Calculations on one impact of a neutral 6.8 eV Xe atom on adsorbate-free Pt(111) (impact at 30° to the surface normal on a slab at 0 K, incoming line at perpendicular distances of 2.00 and 1.15 Å from two uppermost Pt atoms, depth positive below the highest host atom and negative above) with r2SCAN molecular dynamics (remark: one trajectory, not a mean) yield a distance from the projectile to the nearest atom at 160.7 fs of 2.67 Å, a distance from the projectile to the nearest atom at 190.7 fs of 3.02 Å, a distance from the projectile to the nearest atom at 220.7 fs of 3.44 Å, a distance from the projectile to the nearest atom at 280.7 fs of 4.21 Å and a distance from the projectile to the nearest atom at 310.7 fs of 4.65 Å.

With r2SCAN molecular dynamics, we obtain for one impact of a neutral 50 eV Ar atom on adsorbate-free Cu(111) (impact along the surface normal, target point offset 0.1 Å from the highest Cu, initial lateral distances 0.10 Å to top Cu and 1.36 Å to subsurface Cu (2.1 Å deep), substrate temperature 0 K, depths referenced to the highest host atom, positive inward) (remark: one trajectory, not a mean) a distance from the projectile to the nearest atom at 31.4 fs of 2.58 Å, a distance from the projectile to the nearest atom at 44.1 fs of 2.85 Å, a distance from the projectile to the nearest atom at 58.1 fs of 3.24 Å, a distance from the projectile to the nearest atom at 70.9 fs of 3.68 Å and a distance from the projectile to the nearest atom at 83.8 fs of 4.18 Å.

With r2SCAN molecular dynamics, we obtain for one impact of a neutral 15 eV Ar atom on clean (-111) surface of monoclinic HfO2 (incident along the normal, aimed at a point 0.1 Å from the highest atom, which is O, on a line that passes 0.10 Å from O at the top and 1.82 Å from Hf 0.9 Å below the top, slab at 0 K, depths below the host's highest atom, negative above it) (remark: one trajectory, not a mean) a distance from the projectile to the nearest atom at 93.8 fs of 3.21 Å and a distance from the projectile to the nearest atom at 120.8 fs of 3.89 Å.

Calculations on one impact of a neutral 25 eV Cl atom on adsorbate-free W(110) (impact along the surface normal, target point offset 0.1 Å from the highest W, initial lateral distances 0.10 Å to top W and 1.48 Å to subsurface W (2.1 Å deep), substrate temperature 0 K, depths referenced to the highest host atom, positive inward) with r2SCAN molecular dynamics (remark: one trajectory, not a mean) yield a distance from the projectile to the nearest atom at 0.7 fs of 3.56 Å, a distance from the projectile to the nearest atom at 5.9 fs of 2.93 Å, a distance from the projectile to the nearest atom at 11 fs of 2.30 Å, a distance from the projectile to the nearest atom at 16.3 fs of 1.67 Å, a distance from the projectile to the nearest atom at 20.4 fs of 1.42 Å and a distance from the projectile to the nearest atom at 27.4 fs of 1.98 Å.

Calculations on one impact of a neutral 25 eV Ar atom on bare Si0.5Ge0.5(100), with buckled dimers (p(2×2)) (incident along the normal, aimed at a point 0.1 Å from the middle of the widest gap between the top atoms, on a line that passes 0.51 Å from Ge 2.9 Å below the top and 1.52 Å from Ge 4.3 Å below the top, slab at 0 K, depths below the host's highest atom, negative above it) with r2SCAN molecular dynamics (remark: one trajectory, not a mean) yield a distance from the projectile to the nearest atom at 39.6 fs of 1.64 Å, a distance from the projectile to the nearest atom at 43.7 fs of 1.75 Å, a distance from the projectile to the nearest atom at 66.9 fs of 2.33 Å, a distance from the projectile to the nearest atom at 107.3 fs of 2.89 Å, a distance from the projectile to the nearest atom at 142.5 fs of 3.56 Å and a distance from the projectile to the nearest atom at 165.4 fs of 4.18 Å.